Calculated properties

Fe2CoPt2Ru3 in Pmm2 by DFT (PBE) → magnetic moment 0.7 μB/atom
WMoCo6 in P-6m2, +2% uniaxial strain along [11-20] by DFT (PBEsol) → magnetic moment 0.1 μB/atom
VFe3N in Pm-3m by DFT (LDA) (remark: doubtful) → magnetic moment 0.2 μB/atom
Mn5FeSn2 in Amm2 by DFT (r2SCAN) → magnetic moment 1.8 μB/atom
Pb2HfRuO6 in I4/m, (110) plane strained biaxially by -1.2% by DFT (PBE) → magnetic moment 0.2 μB/atom
Mg2LaMnAl2 in Cmcm by DFT (PBE) → magnetic moment 0.5 μB/atom
Co3Ru2PtSi3 in Amm2 by WC → magnetic moment 0.5 μB/atom
Mn2TiMoO7 in Cm by PBEsol+U → magnetic moment 0.9 μB/atom